First-principles data

| Crystal | Symmetry | System | Theory | Remark | Result |
|---|---|---|---|---|---|
| diamond cubic elemental silicon | Fd-3m, No. 227 | substitutional O, in its lowest form at each charge | hybrid DFT (HSE06) | - | ΔEf (q = -1, EF = E_VBM) at a hydrostatic volume change ΔV/V0 = -1.5% -117 meV; ΔEf (q = -1, EF = E_VBM) at a hydrostatic volume change ΔV/V0 = +1.5% 100 meV; E_f(ε) − E_f(0) for charge state q = -1 with EF at the VBM, biaxial strain ε = +2% in the (001) plane, most favorable orientation -174 meV; strain-induced shift in formation energy for the lowest-energy defect orientation, uniaxial stress along [110], -1% strain, q = -1, EF = E_VBM -246 meV; strain-induced shift in formation energy for the lowest-energy defect orientation, uniaxial stress along [110], +1% strain, q = -1, EF = E_VBM -38 meV |
| glassy In2O3 | - | O atom (bonded to 4 In; 3.54 Å from the defect) at an O vacancy holding one H (charge +1; as H on metal; the missing O was bonded to 4 In; nearest metals In at 1.8 Å, In at 2.6 Å, In at 2.6 Å, In at 3.6 Å and In at 3.6 Å) | LAK on r2SCAN geometries | such values missed their lab check; a learned potential made the glass; includes a lasting rearrangement of the glass | ¹⁷O C_Q -1.80 MHz |
| decomposition of surface-bound NH3 to surface-bound NH2 and H on Ru(10-15) with 5.9 coadsorbed C2H5 per nm² | - | 1.35 nm² cell | optB88-vdW//rev-vdW-DF2 | the same calculation in rev-vdW-DF2 missed its lab check on clean surfaces' barriers; the layer rearranges into a lower form than its reference; the layer has a lower arrangement that the search missed; the layer rearranges into a higher form than its reference, and a lower one may exist; the search may have missed a lower arrangement of the layer | reverse activation barrier from the separately adsorbed products 1.37 eV |
| low quartz (silicon dioxide) | - | Cu interstitial, charge +2, spin 1/2, about C1 symmetry, nucleus: Cu with 4 O at 1.89 to 2.26 Å, part of the defect and with the most spin | r2SCAN on HSE06 geometries | - | spin-up minus spin-down electron count in the atom's Voronoi cell 0.693 electrons |
| NF3 on fluorinated monoclinic HfO2(-111) with 18.3 F/nm² | - | coverage 0.76 per nm², intact | r2SCAN+rVV10 | the surface is metastable, as it has a lower form | shortest N_ads–Hf_surf bond distance 3.12 Å; largest Δd(F-N) on adsorption -0.014 Å |
| bare Co(0001) slab | - | MoO2Cl2 adsorbed on a full inhibitor layer of butanethiol (bound by BuSH → C4H9S* + ½ H2; 6.1 per nm²), 1.47 nm² cell, gas at 10 Pa | transition-state theory on rev-vdW-DF2//r2SCAN+rVV10 | not checked against measurements; with estimated vibrations | log10 of the equilibrium site occupancy (fraction of sites) by the intact molecule at 400 °C, neglecting reactions -10.0 |
| single Au atom on free-standing monolayer 1H-MoS2 with a V_MoS6 vacancy complex (one Mo and its six S neighbours missing) | - | where it lands, in a periodic sheet of 74 atoms | HSE06+rVV10 on r2SCAN+rVV10 geometries | - | HOMO level, with the atom-side vacuum level as zero -5.98 eV; ε_LUMO relative to E_vac on the atom's side -5.51 eV |
| SiH2I2 on clean C54-TiSi2(001) | - | coverage 0.64 per nm², intact | optB88-vdW | the thin slab distorts; the surface is metastable, as it has a lower form; at best metastable, as a reacted form is lower in r2SCAN+rVV10 | shortest I_ads–Ti_surf bond distance 2.89 Å |
| CH3C(CH2)NC(CH3)NCCH3 on Ni-terminated δ-Ni2Si(100), indexed with b < a < c | - | - | r2SCAN+rVV10//rev-vdW-DF2 | the same calculation in rev-vdW-DF2 missed its lab check | formation energy referenced to gas-phase CH4, NH3 and H2 7.22 eV |
| 2H-MoS2 | P63/mmc | interstitial Cr, in the growth that favours it most, with chemical potentials relative to the elements of -0.43 eV for Cr | r2SCAN+rVV10 with HSE06 band edges | a lower state may be missing; not checked against measurements | formation energy in the +2 charge state with the Fermi level at the valence band maximum 0.53 eV; formation energy in the +1 charge state with the Fermi level at the valence band maximum 0.73 eV; ΔHf (EF = E_VBM + Eg/2) 1.47 eV |
| amorphous ZrO2 | - | reaction Zr-O + NH3 → Zr-NH2 + H-O of one molecule with one Zr-O bond, at one 2.18 Å bond picked for a low product, with the attacked Zr bonded to 6 O, and the leaving O to 4 Zr at angles of 100°, 103° and 106° to the bond | rev-vdW-DF2 on r2SCAN+rVV10 geometries | barely checked against measurements; a learned potential made the glass; other bonds change too; probably about 0.2 eV too low, to judge by coupled cluster on molecules; the search is unsure in glasses with a metal; the attacked bond doesn't fully break | ETS (vs. free gas + empty glass) 1.69 eV; energy barrier relative to the most stable pre-reaction complex at the bond 1.68 eV |
| one Ni atom on free-standing monolayer 1H-MoS2 with a vacancy of one Mo and three of its S neighbours (cut from the upper face) | - | where it lands from above | r2SCAN+rVV10 | - | Ni Bader charge 0.29 e; atomic moment of nickel by Hirshfeld analysis 0.25 Bohr magnetons; total magnetization 2 Bohr magnetons; shortest Ni-S distance 2.13 Å; shortest Ni-Mo distance 2.74 Å |
| gaseous SiMe3(NEt2) | - | name: (diethylamino)trimethylsilane | PBE0-D3(BJ)//ωB97X-D3(BJ) | not checked against measurements | vertical ionization energy 7.55 eV; adiabatic ionization energy (AIE) 7.19 eV |
| (100)-oriented Si0.5Ge0.5 in the 2×1 dimer reconstruction with one chemisorbed Cl at every dimer atom | - | surface Cl atom (bonded to Ge; 0.1 Å below the surface's top heavy atom; one of 4 alike) | r2SCAN ΔSCF on r2SCAN+rVV10 geometries | one random arrangement of the alloy | Cl 2p3/2 binding energy (referenced to the vacuum level, calibrated to one measured line) 204.16 eV |
| HCHO* on Rh(211) | - | - | optB88-vdW//rev-vdW-DF2 | the same calculation in rev-vdW-DF2 missed its lab check | energy of adsorption (negative = exothermic) -1.42 eV; formation energy referenced to gas-phase CH4, H2O and H2 0.84 eV |
| glassy Ga2O3 | - | O atom (neighbours Ga at 1.83 Å (which has 4 O), Ga at 1.88 Å (4 O), Ga at 2.01 Å (5 O)), defect-free, quenched sample 4, 1 eV broadening, energy scale calibrated to ZnO's measured peak | LAK with a full core hole on r2SCAN geometries | such values missed their lab check; a learned potential made the glass | O K-edge onset energy (σ = 0.25 Mb) 532.77 eV; normalized first moment of the O K-edge XAS spectrum over 528–548 eV 538.59 eV; X-ray absorption peak energy Ep (O K edge, 1st of 3 peaks) 534.4 eV; photon energy of O K-edge absorption peak 2 of 3 538.6 eV; O K-edge XANES peak position (peak 3 of 3) 541.5 eV |
| CH3C(CH3)O* on Mo(110) | - | - | rev-vdW-DF2 | this method missed its lab check | energy of adsorption (negative = exothermic) -1.91 eV; formation energy referenced to gas-phase CH4, H2O and H2 0.95 eV |
| an O vacancy with added H near the interface of amorphous HfO2 on amorphous In3GaZn2O8 | - | 0.5 Å into the amorphous In3GaZn2O8 from interface 1 | DFT (r2SCAN) | one site in one model; a lower structure may be missing; the passivant doesn't stay bonded at the defect; not checked against measurements | hydrogen binding energy (positive when bound, relative to the free atom) for a charge-conserving reaction at q = +2 2.56 eV; binding energy Eb referenced to an isolated H atom, positive for a bound state, for the Fermi level at the valence band maximum of amorphous In3GaZn2O8 3.81 eV; Eb(H) at EF = midgap of a-In3GaZn2O8 (vs. free H atom, Eb > 0 means bound) 3.22 eV |
| [ZrCl(OH)3(H2O)2] species in an aqueous medium | - | distorted octahedral, singlet | B3LYP-D4/C-PCM with no outer waters | - | O–H bond length of the H with the most positive partial charge 0.971 Å; zero-point energy 221.0 kJ mol⁻¹; zirconium coordination number (CN) 6 |
| the gas-phase dissociative ionization e⁻ + MeSO3H → CH3SO2⁺ + OH + 2 e⁻ | - | parent molecule: methanesulfonic acid | B2GP-PLYP-D3(BJ)//ωB97X-D3(BJ) | not checked against measurements | thermodynamic threshold (T = 0 K) 12.38 eV |
| gas-phase dissociative ionization e⁻ + SeH(vinyl) → SeH + C2H3⁺ + 2 e⁻ | - | - | ωB97M-V//ωB97X-D3(BJ) | not checked against measurements | thermodynamic threshold (T = 0 K) 11.51 eV |
| bare W(110) slab | - | reaction [C4H10O3P]* + MoOCl4 → Cl* + [C4H10O3P]MoOCl3* at a full inhibitor layer of butylphosphonic acid (bound by BuPO3H2 → PC4H10O3* + ½ H2; 5.4 per nm²), less one molecule per cell,, 1.48 nm² cell | r2SCAN+rVV10 | not checked against measurements; the reference layer relaxed to a lower form | reaction energy to the adsorbed products, relative to the separated reactants -2.32 eV |
| Al3Lu | Pm-3m, No. 221 | 0.2 at.% excess Lu | RPBE + transition-state theory with r2SCAN vibrations | the same calculation in r2SCAN missed its lab check on diffusion in compounds; a lower path may exist | diffusion activation energy Q of Al for net transport, not tracer diffusion, at 300 °C 1.40 eV; log10 of the mass-transport (non-tracer) diffusion coefficient of Al in cm²/s at 100 °C -21.5; log10 of the mass-transport (non-tracer) diffusion coefficient of Al in cm²/s at 300 °C -14.9; log10 of the mass-transport (non-tracer) diffusion coefficient of Al in cm²/s at 400 °C -13.1 |
| gas-phase reaction RhF2 → RhF + F | - | - | a collision-limit estimate on ωB97M(2)//PBE0-D3(BJ) | not checked against measurements; spin-orbit coupling is treated only roughly; the program warned about an electronic state | upper limit of log10 k∞ (k∞ in s⁻¹) at 200 °C -31.0; upper limit of log10 k∞ (k∞ in s⁻¹) at 300 °C -22.7; upper limit of log10 k∞ (k∞ in s⁻¹) at 400 °C -16.9 |